Computed values

r2SCAN+rVV10 run on NpPb₂Tl₃Te₆ in C2/m, Mössbauer signal from 237Np nuclei finished: isomer shift against NpAl2 (Np) = 2 mm/s
DFT-r2SCAN run on NpLiRbBr₅ in C2/c, Mössbauer signal from 237Np nuclei finished: isomer shift against NpAl2 (Np) = 29 mm/s
r2SCAN+rVV10 run on C₄H₈Cl₂NpO₃ in C2/c, Mössbauer signal from 237Np nuclei finished: isomer shift against NpAl2 (Np) = -41 mm/s
DFT-r2SCAN run on NbNpCsO₆ in Imma, Mössbauer signal from 237Np nuclei finished: isomer shift against NpAl2 (Np) = -63 mm/s
DFT-r2SCAN run on ZrNp₃Rb₂O₁₂ in R3̄m, Mössbauer signal from 237Np nuclei finished: isomer shift against NpAl2 (Np) = -63 mm/s
DFT-r2SCAN run on NpRbCsF₆ in P3̄1c, Mössbauer signal from 237Np nuclei finished: isomer shift against NpAl2 (Np) = -6 mm/s
DFT-r2SCAN run on NpRhO₄ in I4₁md, Mössbauer signal from 237Np nuclei finished: isomer shift against NpAl2 (Np) = -35 mm/s
DFT-r2SCAN run on NpFrF₆ in P1̄, Mössbauer signal from 237Np nuclei finished: isomer shift against NpAl2 (Np) = -39 mm/s
r2SCAN+rVV10 run on Li4Pa3NpTe8 in R-3m, 237Np Mössbauer spectrum finished: isomer shift against NpAl2 (Np) = 26 mm/s
r2SCAN+rVV10 run on NpSc₃Cs₃S₈ in R3̄m, Mössbauer signal from 237Np nuclei finished: isomer shift against NpAl2 (Np) = -6 mm/s
DFT-r2SCAN run on NpScCaO₆ in P3̄1c, Mössbauer signal from 237Np nuclei finished: isomer shift against NpAl2 (Np) = -82 mm/s, quadrupole coupling (Np) = 65.37 mm/s, field gradient Vzz (Np) = 33.4 ×10²¹ V/m², field gradient's asymmetry (Np) = 0.00
DFT-r2SCAN run on NpTl₃K₂O₆ in C2/m, Mössbauer signal from 237Np nuclei finished: isomer shift against NpAl2 (Np) = -81 mm/s, quadrupole coupling (Np) = -65.11 mm/s, field gradient Vzz (Np) = -33.3 ×10²¹ V/m², field gradient's asymmetry (Np) = 0.10
DFT-r2SCAN run on NpCa₂K₃O₆ in C2/m, Mössbauer signal from 237Np nuclei finished: isomer shift against NpAl2 (Np) = -36 mm/s
DFT-r2SCAN run on NpCaP₂ in R3̄m, Mössbauer signal from 237Np nuclei finished: isomer shift against NpAl2 (Np) = 0.00 mm/s
DFT-r2SCAN run on CdFeNpO6 in P42nm, 237Np Mössbauer spectrum finished: isomer shift against NpAl2 (Np) = -78 mm/s
r2SCAN+rVV10 run on Rb3Np2PuS6 in C2/m, 237Np Mössbauer spectrum finished: isomer shift against NpAl2 (Np) = 21 mm/s